First-principles data

formula & symmetry & functional & remark & result \\
\hline
D023 zirconium trialuminide & I4/mmm & RPBE//rev-vdW-DF2 & not checked against measurements & Δ$_{f}$G at T = 200 °C within the harmonic approximation -0.449 eV atom⁻¹; Δ$_{f}$G at T = 300 °C within the harmonic approximation -0.443 eV atom⁻¹; Δ$_{f}$G at T = 400 °C within the harmonic approximation -0.436 eV atom⁻¹ \\
NiH & Fm-3m & RPBE//rev-vdW-DF2 & not checked against measurements & harmonic ΔG of formation from Ni(s) + H$_{2}$(g) at 200 °C and 1 bar H$_{2}$ 0.161 eV atom⁻¹; harmonic ΔG of formation from Ni(s) + H$_{2}$(g) at 300 °C and 1 bar H$_{2}$ 0.190 eV atom⁻¹; harmonic ΔG of formation from Ni(s) + H$_{2}$(g) at 400 °C and 1 bar H$_{2}$ 0.218 eV atom⁻¹ \\
AlCl3 & C2/m & rev-vdW-DF2 & not checked against measurements & harmonic ΔG of formation from Al(s) + Cl$_{2}$(g) at 200 °C and 1 bar Cl$_{2}$ -1.388 eV atom⁻¹; harmonic ΔG of formation from Al(s) + Cl$_{2}$(g) at 300 °C and 1 bar Cl$_{2}$ -1.325 eV atom⁻¹; harmonic ΔG of formation from Al(s) + Cl$_{2}$(g) at 400 °C and 1 bar Cl$_{2}$ -1.263 eV atom⁻¹ \\
ZnP2 & P41212 & optB88-vdW//rev-vdW-DF2 & not checked against measurements & free energy of formation from the elements (solid Zn + black phosphorus) at 200 °C, harmonic approximation -0.248 eV atom⁻¹; free energy of formation from the elements (solid Zn + black phosphorus) at 300 °C, harmonic approximation -0.244 eV atom⁻¹; free energy of formation from the elements (solid Zn + black phosphorus) at 400 °C, harmonic approximation -0.239 eV atom⁻¹ \\
cubic copper(I) nitride & - & RPBE//rev-vdW-DF2 & not checked against measurements & harmonic ΔG of formation from Cu(s) + N$_{2}$(g) at 200 °C and 1 bar N$_{2}$ 0.429 eV atom⁻¹; harmonic ΔG of formation from Cu(s) + N$_{2}$(g) at 300 °C and 1 bar N$_{2}$ 0.447 eV atom⁻¹; harmonic ΔG of formation from Cu(s) + N$_{2}$(g) at 400 °C and 1 bar N$_{2}$ 0.464 eV atom⁻¹ \\
cubic scandia & Ia$\bar{3}$ & RPBE//rev-vdW-DF2 & not checked against measurements & harmonic ΔG of formation from Sc(s) + O$_{2}$(g) at 200 °C and 1 bar O$_{2}$ -3.060 eV atom⁻¹; harmonic ΔG of formation from Sc(s) + O$_{2}$(g) at 300 °C and 1 bar O$_{2}$ -3.001 eV atom⁻¹; harmonic ΔG of formation from Sc(s) + O$_{2}$(g) at 400 °C and 1 bar O$_{2}$ -2.942 eV atom⁻¹ \\
IrP2 & P21/c & RPBE//rev-vdW-DF2 & not checked against measurements & free energy of formation from the elements (solid Ir + black phosphorus) at 200 °C, harmonic approximation -0.689 eV atom⁻¹; free energy of formation from the elements (solid Ir + black phosphorus) at 300 °C, harmonic approximation -0.681 eV atom⁻¹; free energy of formation from the elements (solid Ir + black phosphorus) at 400 °C, harmonic approximation -0.674 eV atom⁻¹ \\
Pd$_{9}$Si$_{2}$ & Pnma & optB88-vdW//rev-vdW-DF2 & not checked against measurements; counts from a falsely ferromagnetic state of an element & Δ$_{f}$G at T = 200 °C within the harmonic approximation -0.413 eV atom⁻¹; Δ$_{f}$G at T = 300 °C within the harmonic approximation -0.416 eV atom⁻¹; Δ$_{f}$G at T = 400 °C within the harmonic approximation -0.418 eV atom⁻¹ \\
α-molybdenum(II) chloride & - & optB88-vdW//rev-vdW-DF2 & not checked against measurements & harmonic ΔG of formation from Mo(s) + Cl$_{2}$(g) at 200 °C and 1 bar Cl$_{2}$ -0.858 eV atom⁻¹; harmonic ΔG of formation from Mo(s) + Cl$_{2}$(g) at 300 °C and 1 bar Cl$_{2}$ -0.804 eV atom⁻¹; harmonic ΔG of formation from Mo(s) + Cl$_{2}$(g) at 400 °C and 1 bar Cl$_{2}$ -0.750 eV atom⁻¹ \\
tetragonal PdO & P42/mmc & RPBE//rev-vdW-DF2 & not checked against measurements; counts from a falsely ferromagnetic state of an element & harmonic ΔG of formation from Pd(s) + O$_{2}$(g) at 200 °C and 1 bar O$_{2}$ -0.074 eV atom⁻¹; harmonic ΔG of formation from Pd(s) + O$_{2}$(g) at 300 °C and 1 bar O$_{2}$ -0.026 eV atom⁻¹; harmonic ΔG of formation from Pd(s) + O$_{2}$(g) at 400 °C and 1 bar O$_{2}$ 0.023 eV atom⁻¹ \\
orthorhombic platinum silicide & Pnma & RPBE//rev-vdW-DF2 & not checked against measurements & Δ$_{f}$G at T = 200 °C within the harmonic approximation -0.655 eV atom⁻¹; Δ$_{f}$G at T = 300 °C within the harmonic approximation -0.656 eV atom⁻¹; Δ$_{f}$G at T = 400 °C within the harmonic approximation -0.658 eV atom⁻¹ \\
Ni2In-type Zr$_{2}$Al & - & optB88-vdW//rev-vdW-DF2 & not checked against measurements & Δ$_{f}$G at T = 200 °C within the harmonic approximation -0.345 eV atom⁻¹; Δ$_{f}$G at T = 300 °C within the harmonic approximation -0.341 eV atom⁻¹; Δ$_{f}$G at T = 400 °C within the harmonic approximation -0.336 eV atom⁻¹ \\
ScB12 & Fm-3m & r2SCAN+rVV10//rev-vdW-DF2 & not checked against measurements; counts from a magnetic state of an element, which rev-vdW-DF2 finds nonmagnetic & Δ$_{f}$G at T = 200 °C within the harmonic approximation -0.245 eV atom⁻¹; Δ$_{f}$G at T = 300 °C within the harmonic approximation -0.247 eV atom⁻¹; Δ$_{f}$G at T = 400 °C within the harmonic approximation -0.249 eV atom⁻¹ \\
C15 HfZn$_{2}$ & Fd$\bar{3}$m & optB88-vdW//rev-vdW-DF2 & not checked against measurements & Δ$_{f}$G at T = 200 °C within the harmonic approximation -0.179 eV atom⁻¹; Δ$_{f}$G at T = 300 °C within the harmonic approximation -0.174 eV atom⁻¹; Δ$_{f}$G at T = 400 °C within the harmonic approximation -0.170 eV atom⁻¹ \\
TiF$_{2}$ (titanium difluoride) & Fm$\bar{3}$m & RPBE//rev-vdW-DF2 & not checked against measurements; open d shells are described poorly without a U & harmonic ΔG of formation from Ti(s) + F$_{2}$(g) at 200 °C and 1 bar F$_{2}$ -2.306 eV atom⁻¹; harmonic ΔG of formation from Ti(s) + F$_{2}$(g) at 300 °C and 1 bar F$_{2}$ -2.249 eV atom⁻¹; harmonic ΔG of formation from Ti(s) + F$_{2}$(g) at 400 °C and 1 bar F$_{2}$ -2.194 eV atom⁻¹ \\
Sc$_{7}$P$_{3}$ & P6$_{3}$mc & rev-vdW-DF2 & not checked against measurements & free energy of formation from the elements (solid Sc + black phosphorus) at 200 °C, harmonic approximation -0.998 eV atom⁻¹; free energy of formation from the elements (solid Sc + black phosphorus) at 300 °C, harmonic approximation -0.996 eV atom⁻¹; free energy of formation from the elements (solid Sc + black phosphorus) at 400 °C, harmonic approximation -0.994 eV atom⁻¹ \\
RuBr3 & P63/mcm & rev-vdW-DF2 & not checked against measurements; has imaginary modes; open d shells are described poorly without a U & harmonic ΔG of formation from Ru(s) + Br$_{2}$(g) at 200 °C and 1 bar Br$_{2}$ -0.218 eV atom⁻¹; harmonic ΔG of formation from Ru(s) + Br$_{2}$(g) at 300 °C and 1 bar Br$_{2}$ -0.157 eV atom⁻¹; harmonic ΔG of formation from Ru(s) + Br$_{2}$(g) at 400 °C and 1 bar Br$_{2}$ -0.098 eV atom⁻¹ \\
orthorhombic tungsten dioxide & - & RPBE//rev-vdW-DF2 & not checked against measurements & harmonic ΔG of formation from W(s) + O$_{2}$(g) at 200 °C and 1 bar O$_{2}$ -1.390 eV atom⁻¹; harmonic ΔG of formation from W(s) + O$_{2}$(g) at 300 °C and 1 bar O$_{2}$ -1.327 eV atom⁻¹; harmonic ΔG of formation from W(s) + O$_{2}$(g) at 400 °C and 1 bar O$_{2}$ -1.264 eV atom⁻¹ \\
CdCl2-type nickel(II) chloride & - & RPBE//rev-vdW-DF2 & not checked against measurements; open d shells are described poorly without a U & harmonic ΔG of formation from Ni(s) + Cl$_{2}$(g) at 200 °C and 1 bar Cl$_{2}$ -0.316 eV atom⁻¹; harmonic ΔG of formation from Ni(s) + Cl$_{2}$(g) at 300 °C and 1 bar Cl$_{2}$ -0.264 eV atom⁻¹; harmonic ΔG of formation from Ni(s) + Cl$_{2}$(g) at 400 °C and 1 bar Cl$_{2}$ -0.212 eV atom⁻¹ \\
PdF4 & Fdd2 & r2SCAN+rVV10//rev-vdW-DF2 & not checked against measurements; counts from a falsely ferromagnetic state of an element & harmonic ΔG of formation from Pd(s) + F$_{2}$(g) at 200 °C and 1 bar F$_{2}$ -1.059 eV atom⁻¹; harmonic ΔG of formation from Pd(s) + F$_{2}$(g) at 300 °C and 1 bar F$_{2}$ -0.995 eV atom⁻¹; harmonic ΔG of formation from Pd(s) + F$_{2}$(g) at 400 °C and 1 bar F$_{2}$ -0.931 eV atom⁻¹ \\
Pd$_{3}$Si & Pnma & optB88-vdW//rev-vdW-DF2 & not checked against measurements; counts from a falsely ferromagnetic state of an element & Δ$_{f}$G at T = 200 °C within the harmonic approximation -0.553 eV atom⁻¹; Δ$_{f}$G at T = 300 °C within the harmonic approximation -0.554 eV atom⁻¹; Δ$_{f}$G at T = 400 °C within the harmonic approximation -0.556 eV atom⁻¹ \\
Pd3B & Pnma & r2SCAN+rVV10//rev-vdW-DF2 & not checked against measurements; counts from a falsely ferromagnetic state of an element & Δ$_{f}$G at T = 200 °C within the harmonic approximation -0.291 eV atom⁻¹; Δ$_{f}$G at T = 300 °C within the harmonic approximation -0.294 eV atom⁻¹; Δ$_{f}$G at T = 400 °C within the harmonic approximation -0.297 eV atom⁻¹ \\
Sc5Cl8 & C2/m & rev-vdW-DF2 & not checked against measurements; has imaginary modes; open d shells are described poorly without a U & harmonic ΔG of formation from Sc(s) + Cl$_{2}$(g) at 200 °C and 1 bar Cl$_{2}$ -1.710 eV atom⁻¹; harmonic ΔG of formation from Sc(s) + Cl$_{2}$(g) at 300 °C and 1 bar Cl$_{2}$ -1.661 eV atom⁻¹; harmonic ΔG of formation from Sc(s) + Cl$_{2}$(g) at 400 °C and 1 bar Cl$_{2}$ -1.613 eV atom⁻¹ \\
Nb$_{3}$Si$_{2}$ & P4/mbm & RPBE//rev-vdW-DF2 & not checked against measurements & Δ$_{f}$G at T = 200 °C within the harmonic approximation -0.622 eV atom⁻¹; Δ$_{f}$G at T = 300 °C within the harmonic approximation -0.617 eV atom⁻¹; Δ$_{f}$G at T = 400 °C within the harmonic approximation -0.612 eV atom⁻¹ \\